DFT results

Crystal  Space group  Case  Functional  Remark  Result
4H-carborundum  -  complex of a Si monovacancy and vanadium incorporated on the Si sublattice, 4H polytype, charge -1, spin 1, on the hexagonal site of Si and the quasi-cubic site of Si, about Cs symmetry, nucleus: V with 4 C at 1.77 to 2.01 Å, part of the defect, 3.1 Å from the atom with the most spin  PBEsol on HSE06 geometries  -  net spin on the atom (in its Voronoi cell) -0.018 electrons
monoclinic hafnium dioxide  -  complex of a Cu interstitial and Zr incorporated on the Hf sublattice (Cu(i)–Zr(Hf)), charge 0, spin 1/2, about C1 symmetry, nucleus: Cu with 3 O at 1.95 to 2.19 Å, 1 Zr at 2.55 Å and 3 Hf at 2.63 to 2.74 Å, part of the defect, 2.55 Å from the atom with the most spin  r²SCAN on HSE06 geometries  this charge is never the stable one  net spin on the atom (in its Voronoi cell) 0.248 electrons
wurtzite aluminium nitride  P63mc, No. 186  complex of Ti incorporated on the Al sublattice and C incorporated on the N sublattice (Ti(Al)–C(N)), charge -1, spin 1/2, about Cs symmetry, nucleus: Al with 4 N at 1.85 to 1.90 Å, 3.14 Å from the atom with the most spin, mean of 2 alike  r²SCAN on HSE06 geometries  -  net spin on the atom (in its Voronoi cell) 0.006 electrons
monoclinic zirconium oxide  P21/c, No. 14  complex of C incorporated on the O sublattice and C incorporated on the O sublattice (C(O)–C(O)), charge +1, spin 1/2, on the O site with 3 Zr at a mean 2.09 Å and the O site with 3 Zr at a mean 2.09 Å, about C1 symmetry, nucleus: Zr with 6 O at 2.04 to 2.29 Å and 1 C at 2.36 Å, 3.27 Å from the atom with the most spin  DD-PBE0 on HSE06 geometries  -  net spin on the atom (in its Voronoi cell) 0.056 electrons
diamond-cubic germanium  -  complex of S on a lattice site and In on a lattice site (S(Ge)–In(Ge)), at the measured lattice, charge 0, spin 1/2, about C3v symmetry, nucleus: Ge with 4 Ge at 2.45 to 2.46 Å, 3.92 Å from the atom with the most spin, mean of 6 alike  DFT-HSE06  the cell is far too small for this state; sensitive to the k-mesh  net spin on the atom (in its Voronoi cell) 0.017 electrons; net s spin on the atom (in its PAW sphere) 0.005 electrons; net p spin on the atom (in its PAW sphere) 0.004 electrons; net d spin on the atom (in its PAW sphere) 0.001 electrons
ordered Hf0.5Zr0.5O2  Pc, No. 7  complex of Ta incorporated on the Hf sublattice and La incorporated on the Hf sublattice (Ta(Hf)–La(Hf)), polar orthorhombic phase, Hf and Zr in alternate (001) planes, charge +1, spin 1/2, about C1 symmetry, nucleus: La with 8 O at 2.29 to 2.96 Å, part of the defect, 2.32 Å from the atom with the most spin  DFT-HSE06  a lower, rearranged state exists  net spin on the atom (in its Voronoi cell) 0.031 electrons; net s spin on the atom (in its PAW sphere) 0.003 electrons; net p spin on the atom (in its PAW sphere) 0.019 electrons; net d spin on the atom (in its PAW sphere) 0.006 electrons; net f spin on the atom (in its PAW sphere) 0.005 electrons
carbon  Fd-3m, No. 227  Tc on a lattice site (Tc(C)), charge 0, spin 1/2, about D2d symmetry, nucleus: C with 4 C at 1.52 to 1.55 Å, 3.92 Å from the atom with the most spin, mean of 4 alike  r²SCAN on HSE06 geometries  -  net spin on the atom (in its Voronoi cell) 0.005 electrons
quartz (silicon dioxide)  P3221, No. 154  Hg incorporated on the Si sublattice (Hg(Si)), charge +1, spin 3/2, about C1 symmetry, nucleus: Si with 4 O at 1.59 to 1.67 Å, 1.67 Å from the atom with the most spin  DFT-HSE06  a lower, rearranged state exists; the ground state is unsure  net spin on the atom (in its Voronoi cell) -0.005 electrons; net s spin on the atom (in its PAW sphere) -0.005 electrons; net p spin on the atom (in its PAW sphere) -0.009 electrons; net d spin on the atom (in its PAW sphere) 0.003 electrons
diamond cubic elemental silicon  -  complex of Sn on a lattice site and Au on a lattice site (Sn(Si)–Au(Si)), charge +1, spin 1, about C3v symmetry, nucleus: Si with 3 Si at 2.34 to 2.37 Å and 1 Sn at 2.54 Å, 4.24 Å from the atom with the most spin, mean of 3 alike  PBEsol on HSE06 geometries  the ground state is unsure  net spin on the atom (in its Voronoi cell) 0.024 electrons
anatase titania  -  vanadium incorporated on the Ti sublattice, charge -1, spin 1, about C2v symmetry, nucleus: V with 6 O at 1.93 to 2.07 Å, part of the defect and with the most spin  DFT-HSE06  -  net spin on the atom (in its Voronoi cell) 1.801 electrons; net s spin on the atom (in its PAW sphere) 0.010 electrons; net p spin on the atom (in its PAW sphere) 0.014 electrons; net d spin on the atom (in its PAW sphere) 1.778 electrons
hafnium orthosilicate  I41/amd, No. 141  Fe incorporated on the Hf sublattice (Fe(Hf)), charge +1, spin 7/2, about C1 symmetry, nucleus: Fe with 6 O at 1.98 to 2.18 Å, part of the defect and with the most spin  DFT-HSE06  -  net spin on the atom (in its Voronoi cell) 4.340 electrons; net s spin on the atom (in its PAW sphere) 0.011 electrons; net p spin on the atom (in its PAW sphere) 0.016 electrons; net d spin on the atom (in its PAW sphere) 4.271 electrons
zinc-blende indium(III) phosphide  -  Pt incorporated on the In sublattice (Pt(In)), charge +1, spin 1, about Cs symmetry, nucleus: P with 1 Pt at 2.35 Å and 3 In at 2.59 to 2.63 Å, 2.35 Å from the atom with the most spin, mean of 2 alike  PBEsol on HSE06 geometries  the ground state is unsure  net spin on the atom (in its Voronoi cell) 0.179 electrons
A-lanthanum(III) oxide  -  complex of Hf incorporated on the La sublattice and Hf incorporated on the La sublattice (Hf(La)–Hf(La)), charge -1, spin 1/2, about C1 symmetry, nucleus: Hf with 6 O at 2.10 to 2.17 Å, part of the defect, 3.79 Å from the atom with the most spin  DFT-HSE06  this charge is never the stable one; the cell is far too small for this state  net spin on the atom (in its Voronoi cell) 0.003 electrons; net d spin on the atom (in its PAW sphere) 0.002 electrons
α-aluminium oxide  R-3c, No. 167  complex of La incorporated on the Al sublattice and C incorporated on the O sublattice (La(Al)–C(O)), charge +1, spin 1/2, about C1 symmetry, nucleus: Al with 6 O at 1.83 to 2.03 Å, 2.53 Å from the atom with the most spin  r²SCAN on HSE06 geometries  this charge is never the stable one  net spin on the atom (in its Voronoi cell) 0.005 electrons
rutile stannic oxide  -  Cd incorporated on the Sn sublattice (Cd(Sn)), charge 0, spin 1, about D2h symmetry, nucleus: Sn with 6 O at 2.06 Å, 3.72 Å from the atom with the most spin, mean of 4 alike  PBEsol on HSE06 geometries  -  net spin on the atom (in its Voronoi cell) 0.000 electrons
ZB gallium(III) arsenide  -  complex of Se incorporated on the As sublattice and O incorporated on the As sublattice (Se(As)–O(As)), charge +1, spin 1/2, about Cs symmetry, nucleus: Se with 4 Ga at 2.54 to 2.58 Å, part of the defect, 2.58 Å from the atom with the most spin  DFT-HSE06  this charge is never the stable one  net spin on the atom (in its Voronoi cell) 0.054 electrons; net s spin on the atom (in its PAW sphere) 0.004 electrons; net p spin on the atom (in its PAW sphere) 0.024 electrons; net d spin on the atom (in its PAW sphere) 0.003 electrons